Relaxed structures from a DFT study of a Si vacancy near the interface of SiO2 on Si(111)

They can include metastable forms and reference structures, such as a clean host or a free molecule. Learned potentials proposed many of the starting structures, and made any amorphous part.

A periodic cell (H12O170Si363, charge -1, net moment 1 μB), relaxed in HSE06:
545
Lattice="11.5491 13.3358 0 -11.5491 13.3358 0 -0.2515 0.7446 30.4363" pbc="T T T"
Si -2.049 23.617 0.241
Si -1.876 3.515 0.605
Si -1.975 16.987 0.555
Si 0.043 20.357 0.64
Si 1.973 3.396 0.741
Si -5.942 10.342 0.707
Si -1.962 10.264 0.704
Si 5.641 10.431 0.708
Si -3.929 13.576 0.673
Si 1.846 23.847 0.739
Si 0.069 6.919 0.769
Si 3.77 6.995 0.757
Si 1.865 10.321 0.766
Si -0.033 13.628 0.75
Si 2.003 16.832 0.76
Si -5.829 16.995 0.81
Si 3.798 20.302 0.767
Si -3.867 20.359 0.763
Si -3.877 6.854 0.88
Si -7.778 13.729 0.884
Si 3.932 13.76 0.871
Si 5.799 16.878 0.919
Si -0.098 22.651 1.315
Si 0.026 2.248 1.41
Si -3.954 9.176 1.39
Si 7.625 9.32 1.378
Si -3.872 15.844 1.408
Si -0.049 15.878 1.441
Si -1.912 19.22 1.399
Si 1.933 5.703 1.47
Si -1.881 5.761 1.471
Si -7.84 9.228 1.51
Si -0.041 9.164 1.52
Si 3.784 9.226 1.539
Si -5.86 12.534 1.532
Si -1.976 12.497 1.481
Si 1.954 12.553 1.504
Si -9.856 12.788 1.461
Si 1.894 19.13 1.45
Si -5.812 19.245 1.5
Si 5.9 12.587 1.597
Si 8.186 13.455 1.6
Si 7.803 15.812 1.63
Si 5.717 19.146 1.605
Si -7.665 15.885 1.754
Si 3.87 15.885 1.799
Si 9.318 12.713 3.694
Si -0.139 22.612 3.698
Si -0.068 2.533 3.771
Si -1.948 5.843 3.835
Si 1.877 5.808 3.834
Si -3.942 9.201 3.779
Si 7.61 9.275 3.769
Si -2.022 12.521 3.837
Si -9.739 12.592 3.784
Si -3.903 15.858 3.791
Si -0.077 15.884 3.819
Si -1.973 19.216 3.773
Si 1.844 19.198 3.817
Si -7.803 9.228 3.852
Si -0.073 9.191 3.864
Si 3.77 9.214 3.881
Si -5.882 12.532 3.877
Si 1.833 12.548 3.86
Si 5.64 12.55 3.929
Si -5.844 19.231 3.851
Si 5.676 19.226 3.932
Si -7.754 15.881 4.041
Si 7.656 15.954 3.961
Si 3.79 15.892 4.082
Si -0.207 24.87 4.432
Si -2.018 21.46 4.541
Si 1.786 21.461 4.541
Si -0.05 4.722 4.637
Si -5.869 8.128 4.631
Si -2.014 8.081 4.597
Si 1.854 8.051 4.606
Si 5.72 8.124 4.614
Si -3.948 11.407 4.619
Si -0.092 11.422 4.625
Si -7.843 11.451 4.629
Si -1.993 14.752 4.607
Si -3.902 18.098 4.565
Si -0.077 18.102 4.614
Si -3.912 4.831 4.678
Si 3.804 4.784 4.699
Si 3.727 11.43 4.685
Si 7.58 11.462 4.663
Si -5.809 14.748 4.669
Si -9.729 14.767 4.671
Si 1.822 14.759 4.677
Si 5.741 14.771 4.721
Si 9.564 14.823 4.687
Si 3.752 18.139 4.721
Si -0.148 24.794 6.844
Si -3.911 18.095 6.931
Si -2.01 21.437 6.925
Si 1.814 21.436 6.909
Si -0.063 4.745 6.987
Si -3.914 4.786 7.016
Si 3.789 4.765 7.03
Si -5.856 8.107 6.987
Si -2.011 8.079 6.971
Si 1.851 8.066 6.962
Si 5.709 8.101 6.974
Si -7.804 11.427 6.983
Si -3.933 11.402 6.976
Si -0.089 11.415 6.98
Si 3.753 11.421 7.032
Si 7.614 11.421 7.006
Si -5.825 14.739 7.011
Si -2.001 14.748 6.969
Si 1.823 14.747 7.029
Si -9.718 14.751 7.017
Si 9.556 14.768 7.024
Si -0.078 18.095 6.969
Si 3.76 18.115 7.046
Si 5.712 14.753 7.053
Si -5.819 16.977 7.746
Si -2.002 16.978 7.736
Si -3.92 20.314 7.745
Si -0.088 20.325 7.734
Si -2.001 23.651 7.747
Si 1.777 23.662 7.681
Si -0.092 0.29 7.782
Si 1.855 3.641 7.781
Si -1.996 3.658 7.776
Si -3.937 6.999 7.799
Si -0.075 6.971 7.756
Si 3.785 6.987 7.77
Si -5.87 10.322 7.773
Si -2.007 10.299 7.77
Si 1.823 10.284 7.762
Si 5.692 10.313 7.785
Si -7.777 13.645 7.781
Si -3.91 13.619 7.772
Si -0.1 13.626 7.793
Si 3.766 13.648 7.809
Si 7.637 13.636 7.797
Si 1.834 16.981 7.78
Si 5.709 16.995 7.772
Si 3.747 20.349 7.751
Si -0.099 0.272 10.137
Si -2 3.643 10.116
Si 1.852 3.631 10.125
Si -0.067 6.967 10.116
Si 3.779 6.965 10.115
Si -5.859 10.306 10.128
Si -2.005 10.295 10.135
Si 1.818 10.269 10.113
Si 5.694 10.299 10.137
Si -7.777 13.633 10.144
Si -3.921 13.61 10.121
Si -0.105 13.613 10.147
Si 7.624 13.617 10.139
Si -5.818 16.965 10.091
Si -2.003 16.973 10.087
Si 1.84 16.969 10.126
Si 5.719 16.975 10.111
Si -3.927 20.303 10.115
Si -0.073 20.31 10.098
Si 3.76 20.315 10.101
Si -1.998 23.636 10.116
Si 1.797 23.624 10.055
Si -3.935 6.98 10.155
Si 3.765 13.635 10.168
Si -0.087 2.513 10.874
Si 1.861 5.849 10.907
Si -1.991 5.867 10.893
Si -7.811 9.202 10.852
Si -3.929 9.204 10.927
Si -0.099 9.168 10.95
Si 3.759 9.184 10.883
Si 7.632 9.193 10.905
Si -9.716 12.488 10.877
Si -5.848 12.519 10.931
Si 1.829 12.486 10.89
Si 5.699 12.515 10.938
Si -3.905 15.835 10.879
Si 7.639 15.842 10.889
Si -7.748 15.882 10.877
Si -0.096 15.852 10.878
Si 3.791 15.888 10.89
Si -5.855 19.173 10.896
Si -1.99 19.197 10.874
Si 1.851 19.192 10.899
Si 5.675 19.187 10.904
Si -0.096 22.512 10.936
Si -2.026 12.506 10.962
Si 9.525 12.507 10.957
Si -0.083 2.502 13.215
Si -1.972 5.853 13.236
Si 3.754 9.168 13.22
Si -9.725 12.458 13.222
Si 1.821 12.458 13.233
Si -3.891 15.819 13.226
Si -0.089 15.842 13.219
Si 7.655 15.821 13.233
Si -7.734 15.894 13.222
Si 3.81 15.9 13.233
Si -1.975 19.189 13.224
Si 3.743 22.515 13.197
Si 1.872 5.833 13.265
Si -0.113 9.148 13.324
Si -3.921 9.187 13.282
Si -5.85 12.507 13.295
Si -2.052 12.502 13.334
Si 5.696 12.503 13.299
Si 9.498 12.501 13.328
Si -5.866 19.147 13.256
Si 1.867 19.175 13.26
Si 5.674 19.157 13.263
Si -3.915 22.517 13.266
Si -0.11 22.486 13.316
Si -9.664 14.722 13.827
Si 1.881 14.725 13.828
Si -3.895 4.719 13.927
Si -5.871 8.068 13.937
Si 5.692 8.056 13.938
Si -3.891 18.051 13.93
Si -0.056 4.715 14.015
Si 1.855 8.049 14.044
Si -7.787 11.376 14.018
Si 3.76 11.371 14.027
Si -5.834 14.759 14.017
Si 5.712 14.757 14.017
Si -0.06 18.057 14.011
Si 1.858 21.39 14.044
Si -2.048 8.029 14.138
Si -0.127 11.384 14.074
Si -1.98 14.74 14.106
Si 9.572 14.739 14.101
Si -2.045 21.365 14.134
Si -0.125 24.723 14.066
Si -3.967 11.371 14.18
Si 7.582 11.366 14.174
Si -7.783 18.075 14.169
Si 3.759 18.086 14.177
Si -9.624 14.681 16.109
Si 1.924 14.685 16.108
Si -3.869 17.999 16.246
Si 7.682 17.997 16.24
Si -5.871 8.044 16.255
Si 5.682 8.03 16.253
Si -0.023 4.707 16.362
Si 1.863 8.034 16.392
Si -7.817 11.346 16.363
Si 3.729 11.342 16.372
Si -0.186 11.357 16.432
Si 5.715 14.746 16.358
Si -5.834 14.752 16.361
Si -0.026 18.05 16.357
Si 1.872 21.374 16.398
Si -0.185 24.697 16.424
Si -2.088 7.943 16.533
Si -1.947 14.745 16.495
Si 9.608 14.74 16.491
Si -2.089 21.283 16.537
Si -4.013 11.328 16.593
Si 7.532 11.323 16.59
Si -7.786 18.058 16.611
Si 3.763 18.075 16.621
Si -7.752 13.587 17.016
Si 0.069 13.621 17.047
Si 3.795 13.586 17.017
Si 1.76 10.268 17.093
Si -11.474 13.619 17.057
Si 7.616 13.631 17.147
Si 1.81 16.787 17.141
Si 5.792 16.976 17.142
Si 1.762 23.611 17.084
Si 1.81 3.441 17.152
Si -1.937 3.673 17.218
Si -4.118 6.785 17.157
Si -0.049 6.921 17.165
Si -3.939 13.633 17.151
Si -5.754 16.979 17.161
Si -1.939 17.016 17.217
Si -4.117 20.118 17.175
Si -0.047 20.262 17.163
Si 3.834 7.034 17.274
Si 5.546 10.138 17.268
Si -6 10.153 17.271
Si -2.076 10.159 17.311
Si 3.846 20.39 17.307
Si -2.075 23.505 17.31
H -7.809 13.629 18.494
H 3.739 13.633 18.495
O -10.978 13.78 18.632
O 0.566 13.786 18.62
O 1.531 2.979 18.732
O -4.667 6.458 18.706
O 1.66 10.282 18.726
O 1.521 16.33 18.719
O -4.663 19.791 18.726
O 1.662 23.637 18.715
O -4.12 13.821 18.777
O 7.458 13.828 18.773
O -5.426 17.214 18.772
O 6.131 17.203 18.75
O -1.813 3.897 18.856
O 4.111 7.401 18.883
O -6.3 9.843 18.886
O 5.242 9.804 18.878
O -1.829 17.25 18.854
O 4.138 20.777 18.911
O -2.04 9.938 18.957
O -2.037 23.318 18.96
Si 0.179 6.804 19.493
Si -10.33 14.948 19.549
Si 1.207 14.961 19.529
Si 0.171 20.154 19.491
Si 6.559 18.49 19.644
Si -4.994 18.494 19.676
Si 4.538 8.669 19.83
H 1.228 5.825 19.861
Si -7.002 8.724 19.857
H 1.213 19.175 19.876
O -1.273 6.246 20.043
O -1.288 19.602 20.035
O 0.617 8.261 20.108
Si 1.631 9.535 20.146
O -3.601 11.641 20.129
Si -3.511 13.248 20.14
O 0.611 21.617 20.091
Si 1.624 22.891 20.136
Si -2.02 4.802 20.193
O 7.951 11.673 20.168
Si 8.029 13.28 20.16
Si -2.02 18.152 20.195
O -1.981 13.717 20.289
O -8.98 14.428 20.272
O 2.552 14.433 20.251
O -3.61 4.902 20.434
Si -2.66 10.355 20.39
O 9.549 13.76 20.356
Si -2.668 23.71 20.395
O 3.157 9.156 20.516
O -3.609 18.242 20.466
O 3.149 22.528 20.518
O 0.148 1.855 20.727
O 0.13 15.211 20.7
O -6.215 18.649 20.744
O 5.336 18.646 20.705
O 5.545 8.364 21.082
O -6.011 8.489 21.141
O -3.547 9.205 21.091
O -3.578 22.553 21.05
O 1.132 10.62 21.221
O 1.113 23.977 21.202
O -1.484 10.698 21.418
O -4.312 13.832 21.375
O 7.176 13.879 21.354
Si -0.907 14.185 21.393
Si 10.65 14.192 21.446
O -1.501 24.014 21.448
O -1.434 4.117 21.51
O -1.384 17.465 21.49
O -6.757 14.718 21.571
O 4.743 14.78 21.586
Si -8.355 14.785 21.711
Si 3.143 14.814 21.697
O -0.14 12.873 21.926
Si 6.683 9.07 22.018
Si -0.107 11.263 22.009
Si -0.119 24.582 22.028
O -0.165 26.194 21.971
Si -4.829 9.12 22.08
O 2.628 16.297 22.109
O -8.804 16.279 22.151
Si 5.23 18.765 22.317
Si -5.464 14.225 22.39
Si 6.016 14.208 22.383
Si -6.362 18.777 22.354
O 6.151 10.505 22.531
O 1.403 6.835 22.647
O -5.2 10.588 22.648
O -1.578 15.064 22.58
O 1.471 20.295 22.615
O -4.872 6.005 22.716
O 10.028 15.085 22.651
O 3.949 6.394 22.816
O 2.621 13.782 22.836
Si -1.189 16.626 22.841
O -4.925 19.341 22.795
O 3.993 19.714 22.775
Si -1.114 3.316 22.858
O -8.887 13.756 22.852
H 0.643 7.276 23.025
H 0.753 20.784 23.017
O 5.142 17.375 23.142
O 0.433 3.416 23.189
O 5.567 12.907 23.191
O -6.466 17.392 23.184
O -5.889 12.98 23.291
O -4.867 15.371 23.347
O 0.328 16.7 23.321
O 6.608 15.269 23.428
O -4.448 21.68 23.425
Si 1.981 3.363 23.521
O -4.466 8.328 23.468
O 0.019 10.808 23.538
Si 1.908 16.71 23.506
O 0.044 24.086 23.542
Si 2.596 19.676 23.603
Si 2.556 6.317 23.66
Si 5.966 11.482 23.792
Si -5.462 11.566 23.902
Si -4.504 6.817 24.048
O -2.051 17.264 24.025
O 2.351 18.147 24.001
O -1.824 3.983 24.126
O 2.417 4.78 24.099
Si -4.534 20.205 24.085
Si -5.573 16.523 24.213
Si 6.034 16.545 24.206
Si -9.282 14.006 24.412
Si 2.261 14.05 24.401
O 2.337 15.641 24.639
O -3.093 6.276 24.66
O 7.299 11.575 24.709
O -10.786 13.531 24.695
O 0.756 13.585 24.694
O -9.254 15.597 24.656
O -3.149 19.608 24.701
O 4.774 11.049 24.78
O -6.695 11.067 24.804
O -4.179 11.756 24.883
H 9.897 12.982 24.854
H -1.694 13.152 24.925
O 7.279 17.325 24.85
Si 0.776 23.83 24.949
O 2.344 24.18 24.929
Si 0.712 10.567 24.962
O 2.277 10.914 24.99
O -4.431 17.357 24.992
O 2.501 20.416 25.042
Si -2.853 4.715 25.1
O 2.407 7.112 25.07
Si -2.96 18.026 25.093
O 5.846 19.847 25.116
O -5.714 20.039 25.197
O 0.617 8.998 25.281
O 3.323 13.274 25.331
O -6.554 15.874 25.32
O 0.696 22.258 25.253
O -8.241 13.225 25.366
O 5.094 16.101 25.438
Si -7.981 11.643 25.589
Si 3.539 11.694 25.592
Si -0.42 26.289 25.637
Si -0.434 13.054 25.658
O -0.036 11.518 26.026
O 0.05 24.778 26.035
Si 1.511 7.949 26.123
Si 1.549 21.176 26.097
Si 7.53 11.926 26.27
O 7.552 13.536 26.439
Si -4.016 11.997 26.48
O -2.339 4.619 26.636
O -2.345 17.891 26.575
O 8.914 11.22 26.738
Si -5.938 19.436 26.695
Si 5.802 19.487 26.706
O -6.385 17.909 26.849
O -4.11 13.561 26.861
Si -6.746 16.339 26.863
O 0.412 20.333 26.913
O 0.396 7.162 27.013
O -2.606 11.357 26.951
O 10.936 13.822 26.97
O -0.521 13.916 27.005
Si 5.183 16.456 27.012
O 5.884 17.922 27.114
O -4.428 6.901 27.208
O 2.519 8.658 27.171
O 6.386 11.346 27.233
O -7.775 11.407 27.177
O 3.788 11.529 27.183
O 2.518 21.825 27.215
O -5.18 11.238 27.263
O -3.557 22.151 27.308
O 4.425 6.897 27.395
O -8.232 16.121 27.448
O -4.516 19.624 27.428
O 4.448 20.047 27.35
O -0.977 22.511 27.458
O 8.442 15.726 27.616
Si 7.414 14.515 27.726
O 3.73 16.57 27.67
Si -2.404 23.251 27.66
O -0.909 9.39 27.789
O 5.971 15.249 27.768
O -5.719 15.483 27.763
O -3.129 15.756 27.791
Si -2.135 3.633 27.914
O -0.614 16.408 27.869
Si -2.118 16.99 27.902
O -0.665 2.958 27.95
O -6.619 9.189 27.99
Si -6.518 10.796 28.006
Si 5.05 10.94 28.016
Si -4.324 14.713 27.977
O 1.618 15.097 27.986
Si -0.629 21.004 27.971
Si 3.827 21.357 28.044
Si -0.601 7.819 28.117
Si 3.788 8.194 28.065
O 4.912 9.34 28.065
Si -2.241 10.271 28.091
Si 0.023 14.944 28.104
O -2.037 20.215 28.096
Si -3.575 20.73 28.1
O -2.02 7.047 28.166
O -3.465 9.21 28.156
Si -0.311 1.402 28.255
Si -3.532 7.606 28.312
O -10.278 14.75 28.539
Si -9.01 15.727 28.816
Si 2.748 15.939 28.769
O 7.767 13.601 29.018
O -2.49 23.624 29.215
O -2.325 17.727 29.331
O -2.391 4.288 29.377
O 0.022 21.029 29.441
O -2.105 11.049 29.493
O -6.456 11.302 29.524
O 5.129 11.471 29.531
O -4.267 14.113 29.471
O 10.334 14.113 29.466
O -0.385 14.351 29.544
O 2.048 3.75 29.578
O 0.058 7.696 29.572
O 3.345 7.839 29.559
O 2.055 17.149 29.615
O -4.161 20.984 29.565
O 3.457 21.02 29.561
O -4.241 7.283 29.705
H 1.621 11.054 29.71
O -7.988 14.837 29.7
O 3.563 14.893 29.703
H 1.673 24.553 29.683
H -6.233 17.712 29.764
H 5.439 17.598 29.871
Si 8.998 13.395 30.114
